a-InGaZnO4 model prepared by cooling at 270 K/ps, In atom (bonded to 6 O; 2.37 Å from the defect) at an O vacancy (charge +2; the missing O was bonded to 3 In and 1 Zn; nearest metals In at 1.8 Å, Zn at 2.2 Å, In at 2.4 Å, In at 2.6 Å and Zn at 3.3 Å) by LAK on r2SCAN geometries (remark: such values missed their lab check, which had only other elements; a learned potential made the glass; includes a lasting rearrangement of the glass) → quadrupole coupling C_Q of ¹¹⁵In 305 MHz